We ran r2SCAN meta-GGA on Cl on O's site next to interstitial H in Cu2O [Pn-3m] (charge -2, C1 symmetry, local vibrational mode: the highest of 3, mainly a stretch of Cu-H) (remark: the structure may be metastable in r2SCAN) and found that its share of the mode's kinetic energy (on the defect's H) is 0.99 and its angle of the motion from a ⟨111⟩ direction (for the defect's H) is 20 degrees. We ran r2SCAN meta-GGA on P on Te's site next to a vacancy of Te in zinc-blende CdTe [F-43m] (charge +1, Cs symmetry, local vibrational mode: the highest of 4 found about its light atoms, mainly a stretch of Cd-P) and found that its share of the mode's kinetic energy (on the defect's P) is 0.87, its share of the mode's kinetic energy (on a Cd 2.46 Å from the defect's P) is 0.09 and its angle of the motion from a ⟨100⟩ direction (for the defect's P) is 18 degrees. When the In-Li pair (In_Zn–Li_Zn) in zinc-blende SeZn [F-43m] (charge 0, Cs symmetry, local vibrational mode: the highest of 3) is calculated with r2SCAN meta-GGA, the share of the mode's kinetic energy (on the defect's Li) is 0.94, the share of the mode's kinetic energy (on a Se 2.45 Å from the defect's Li) is 0.03 and the angle of the motion from a ⟨111⟩ direction (for the defect's Li) is 25 degrees. We ran r2SCAN meta-GGA on the C-La pair (C_Al–La_Al) in α-Al2O3 [R-3c] (charge 0, C1 symmetry, local vibrational mode: the highest of 3) and found that its share of the mode's kinetic energy (on the defect's C) is 0.69, its share of the mode's kinetic energy (on an O 1.33 Å from the defect's C) is 0.21, its share of the mode's kinetic energy (on an O 1.34 Å from the defect's C) is 0.07 and its angle of the motion from the c axis (for the defect's C) is 80 degrees. We ran r2SCAN meta-GGA on the N-Si pair (N_O–Si_Ga) in monoclinic Ga2O3 (charge 0, at a 4-fold site of O and a 4-fold site of Ga, Cs symmetry, local vibrational mode: the 2nd highest of 4) (remark: may lie within the host's longitudinal optical band) and found that its share of the mode's kinetic energy (on the defect's Si) is 0.37, its share of the mode's kinetic energy (on an O 1.67 Å from the defect's Si, the higher in share of 2 such) is 0.25 and its share of the mode's kinetic energy (on an O 1.67 Å from the defect's Si, the lower in share of 2 such) is 0.25. When S on O's site next to Zr on Si's site in alpha-quartz SiO2 [P3221] (charge +3, C1 symmetry, local vibrational mode: the only one, mainly a stretch of O-S, in a phonon gap) is calculated with r2SCAN meta-GGA (remark: may lie within the host's longitudinal optical band), the share of the mode's kinetic energy (on an O 1.60 Å from the defect's S) is 0.61, the share of the mode's kinetic energy (on the defect's S) is 0.23 and the angle of the motion from the c axis (for the defect's S) is 18 degrees. We ran r2SCAN meta-GGA on a vacancy of O next to interstitial H in wurtzite BeO [P63mc] (charge -3, C1 symmetry, local vibrational mode: the 2nd highest of 3, mainly a stretch of Be-H) (remark: less sure, as it changed much in a smaller cell) and found that its share of the mode's kinetic energy (on the defect's H) is 0.95, its share of the mode's kinetic energy (on a Be 1.43 Å from the defect's H) is 0.03 and its angle of the motion from the c axis (for the defect's H) is 82 degrees. When the B-vacancy pair (B_Si–V_C) in 4H-CSi [P63mc] (4H polytype, charge 0, Cs symmetry, local vibrational mode: the highest of 2, mostly of atoms other than the defect's B, in a phonon gap) is calculated with r2SCAN meta-GGA, the share of the mode's kinetic energy (on a C 1.64 Å from the defect's B, the higher in share of 2 such) is 0.27, the share of the mode's kinetic energy (on a C 1.64 Å from the defect's B, the lower in share of 2 such) is 0.22, the share of the mode's kinetic energy (on a nearby C, the higher in share of 2 such) is 0.10, the share of the mode's kinetic energy (on a nearby C, the lower in share of 2 such) is 0.06, the share of the mode's kinetic energy (on a C 1.65 Å from the defect's B) is 0.04 and the share of the mode's kinetic energy (on the defect's B) is 0.03. When the Al-H pair (Al_Ge–H_i) in tetragonal GeO2 (charge 0, C1 symmetry, local vibrational mode: the 3rd highest of 4, a bend or wag of H across its bond to O) is calculated with r2SCAN meta-GGA (remark: may lie within the host's longitudinal optical band), the share of the mode's kinetic energy (on the defect's H) is 0.75, the share of the mode's kinetic energy (on an O 0.98 Å from the defect's H) is 0.09 and the angle of the motion from the c axis (for the defect's H) is 6 degrees. When P on N's site next to interstitial Ga in wurtzite GaN [P63mc] (charge +1, C1 symmetry, local vibrational mode: the highest of 4 found about its light atoms, in a phonon gap) is calculated with r2SCAN meta-GGA, the share of the mode's kinetic energy (on the defect's P) is 0.68, the share of the mode's kinetic energy (on a nearby N) is 0.08, the share of the mode's kinetic energy (on a Ga 2.23 Å from the defect's P) is 0.07, the share of the mode's kinetic energy (on a Ga 2.32 Å from the defect's P) is 0.05 and the angle of the motion from the c axis (for the defect's P) is 74 degrees. We ran r2SCAN meta-GGA on the Si-Ta pair (Si_Hf–Ta_Hf) in HfO4Zr [Pc] (polar orthorhombic phase, Hf and Zr in alternate (001) planes, charge +1, C1 symmetry, local vibrational mode: the 2nd highest of 3, mostly of atoms other than the defect's Si) and found that its share of the mode's kinetic energy (on an O 1.67 Å from the defect's Si) is 0.62, its share of the mode's kinetic energy (on an O 1.69 Å from the defect's Si) is 0.13, its share of the mode's kinetic energy (on an O 1.64 Å from the defect's Si) is 0.11 and its share of the mode's kinetic energy (on the defect's Si) is 0.09. We ran r2SCAN meta-GGA on C on As's site next to O on As's site in zinc-blende AlAs [F-43m] (charge 0, Cs symmetry, local vibrational mode: the 11th highest of 12 found about its light atoms, in a phonon gap) (remark: further local modes may be missing) and found that its share of the mode's kinetic energy (on a nearby As, the 3rd highest in share of 4 such) is 0.07 and its share of the mode's kinetic energy (on a nearby As, the 4th highest in share of 4 such) is 0.06. When the N-O pair (N_Se–O_Se) in 2H-Se2W (2H polytype, at the measured lattice, charge -1, C3v symmetry, local vibrational mode: the highest of 5, shared by the defect's N and O) is calculated with r2SCAN meta-GGA, the share of the mode's kinetic energy (on the defect's N) is 0.60, the share of the mode's kinetic energy (on the defect's O) is 0.39 and the angle of the motion from the c axis (for the defect's N) is 0 degrees. We ran r2SCAN meta-GGA on the Na-H pair (Na_Sn–H_i) in tetragonal OSn (charge 0, C1 symmetry, local vibrational mode: the highest of 3, mainly a stretch of O-H) and found that its share of the mode's kinetic energy (on the defect's H) is 0.94, its share of the mode's kinetic energy (on an O 0.98 Å from the defect's H) is 0.06 and its angle of the motion from the c axis (for the defect's H) is 39 degrees. We ran r2SCAN meta-GGA on the N-Sr pair (N_O–Sr_La) in rhombohedral AlLaO3 [R-3c] (charge +2, C1 symmetry, local vibrational mode: the 2nd highest of 3 found about its light atoms, mainly a stretch of O-N) and found that its share of the mode's kinetic energy (on a nearby O) is 0.51, its share of the mode's kinetic energy (on an Al 1.83 Å from the defect's N) is 0.18, its share of the mode's kinetic energy (on the defect's N) is 0.10, its share of the mode's kinetic energy (on an O 1.46 Å from the defect's N) is 0.09 and its share of the mode's kinetic energy (on an O 1.51 Å from the defect's N) is 0.03. When Al on Ge's site next to As on Ge's site in diamond-cubic Ge [Fd-3m] (at the measured lattice, charge 0, C3v symmetry, local vibrational mode: the highest of 2, 2-fold degenerate) is calculated with r2SCAN meta-GGA, the share of the mode's kinetic energy (on the defect's Al) is 0.76, the share of the mode's kinetic energy (on a Ge 2.44 Å from the defect's Al, the highest in share of 3 such) is 0.07, the share of the mode's kinetic energy (on a Ge 2.44 Å from the defect's Al, the 2nd highest in share of 3 such) is 0.07 and the share of the mode's kinetic energy (on a Ge 2.44 Å from the defect's Al, the 3rd highest in share of 3 such) is 0.07.